DFT results

tetragonal Al3Au4Ca2In (P-4m2, No. 115), neutral In-on-Au antisite defect (site 1 of 3), 30-site supercell / r2SCAN / average displacement of first-nearest-neighbor atoms away from the defect site 0.167 Å / greatest distance moved by any host atom 0.175 Å
OsRuP4 (P2/m) / SevenNet-0 (machine-learned potential) / ΔEf -0.58 eV/atom
tetragonal Br2Cl4Cs2Te (I4/mmm, No. 139), (100) face, film thickness 3.8 Å / LDA / EA 3.56 eV
trigonal NO2Ti6 (P-31m, No. 162), (11-20) face, film thickness 10.2 Å / r2SCAN+D3(BJ) / surface energy σ 3.22 J/m2
monoclinic F2H3K5 (C2/m, No. 12), (100) face, film thickness 11.1 Å / r2SCAN / VBM depth below vacuum 2.98 eV
monoclinic CuNi2S5Te (Cm, No. 8) / rVV10 / volume 17.6 A^3/atom
Cd3Y3PtCu2 (P-62m) / PET-OMat-S (machine-learned potential) / shear modulus (VRH average) 26.95 GPa / Young's modulus E in the Hill approximation 72.37 GPa / elastic stiffness constant C11 114.9 GPa / elastic stiffness constant C12 56.85 GPa / elastic stiffness constant C13 66.45 GPa / elastic stiffness constant C33 86.49 GPa
GdNiSb (F-43m), Cu substituting for Ni, 1 in 8 / PBEsol / substitution energy 0.79 eV
orthorhombic C3GeSi4 (Amm2, No. 38), neutral Si monovacancy (next to 2 C), 32-site supercell / PBEsol / electronic DOS in a window of about ±0.4 eV centered on the Fermi energy 0.153 states/eV per atom
Ta3WMo2 (Cmmm) / HSE06 / electronic DOS in a window of about ±0.2 eV centered on the Fermi energy 0.641 states/eV per atom
trigonal C6Nb5Si2Ta3 (P3m1, No. 156) / PBEsol / ΔEf -0.64 eV/atom
monoclinic Se5TeY5 (C2/m, No. 12) / r2SCAN / electronic DOS in a window of about ±0.4 eV centered on the Fermi energy 0.342 states/eV per atom
MnFe2Ga (Immm), (010) surface, 4.0 Å film / HISS / theoretical Eg 0.00 eV
tetragonal Cu8Ti (I4/mmm, No. 139), (110) face, film thickness 10.9 Å / HSE06 / theoretical Eg 0.00 eV
tetragonal MgPd4Pt4 (I4/mmm, No. 139), (110) face, film thickness 11.8 Å / LDA / WF 5.65 eV
Ti2Se3 (P21/m) / GAM / electronic DOS in a window of about ±0.2 eV centered on the Fermi energy 0.583 states/eV per atom
monoclinic Cl4HgTi2 (C2/m, No. 12) / MACE-MPA-0+D3(BJ) (machine-learned potential) / ΔEf -1.40 eV/atom
tetragonal Co4Ni2Ru (I4mm, No. 107) / r2SCAN / cell parameter a 2.519 Å / lattice parameter c 24.74 Å
chalcopyrite CuGaTe2 (I-42d) / LDA / theoretical maximum gap around the Fermi energy 0.230 eV / theoretical E_gap (HOMO-LUMO) 0.230 eV [measured: band gap 1.23 eV (chalcopyrite)]
monoclinic CsP2S7V (C2, No. 5), neutral S monovacancy (site 4 of 4), 33-site supercell / r2SCAN / total magnetic moment per cell 6 Bohr magnetons / maximum local spin moment 1.801 Bohr magnetons
Ir2CoZn (P4mm), (110) surface, 3.8 Å film / HSE06 / electronic DOS in a window of about ±0.2 eV centered on the Fermi energy 0.367 states/eV per atom / spin polarisation of the electronic states near the Fermi level -41.79 % / maximum local spin moment 1.995 Bohr magnetons
tetragonal Ag5InSn (P4/mmm, No. 123), neutral Sn monovacancy, 28-atom supercell, elemental reference states / TM (remark: doubtful: it includes the strain energy of another functional's geometry) / formation enthalpy 1.70 eV
rhombohedral C5O3Ti8 (R-3m, No. 166), neutral O monovacancy, 32-atom supercell, elemental reference states / PBEsol / formation enthalpy 4.78 eV
ScZn2Ga2 (I4/mmm), Al substituting for Ga, 1 in 10 / r2SCAN+SOC / electronic DOS in a window of about ±0.4 eV centered on the Fermi energy 0.239 states/eV per atom
orthorhombic HgO4Zn3 (Pmn2_1, No. 31), Au at the Hg position, substitution level 1/4 / r2SCAN / total magnetic moment per cell 1 Bohr magnetons / maximum local spin moment 0.286 Bohr magnetons
rhombohedral AgAlLa4Zn2 (R-3m, No. 166), (10-10) face, film thickness 6.1 Å / r2SCAN / electronic DOS in a window of about ±0.2 eV centered on the Fermi energy 0.882 states/eV per atom
Ag2CdSnSSe3 (Cm), Te substituting for Se (site 2 of 2), 1 in 12 / HSE06 (remark: doubtful) / theoretical maximum gap around the Fermi energy 0.745 eV
tetragonal AgBa2Zn7 (P-4m2, No. 115), Au at the Zn position (site 3 of 5), substitution level 1/28 / r2SCAN / substitution energy -0.77 eV
orthorhombic AuO3Ra2 (Immm, No. 71) / PBEsol (remark: without LO-TO splitting) / top zone-centre optical mode 485 cm⁻¹
2H-Se2Ta, Pt at the Ta position, substitution level 1/8 / HSE06+D3(BJ) (remark: doubtful: it includes the strain energy of another functional's geometry) / substitution energy 1.65 eV
ScInAl (P-6m2), neutral In-on-Al antisite, 36-atom cell, from the pure elements / TM (remark: doubtful: it includes the strain energy of another functional's geometry) / formation enthalpy 0.10 eV
hexagonal Ga5Mn6 (P6_3/mmc, No. 194), Ge at the Ga position (next to 9 Mn), substitution level 1/20 / PBEsol / electronic DOS in a window of about ±0.4 eV centered on the Fermi energy 0.728 states/eV per atom / spin polarisation of the electronic states near the Fermi level 19.01 % / total magnetic moment per cell 46.87 Bohr magnetons / maximum local spin moment 2.365 Bohr magnetons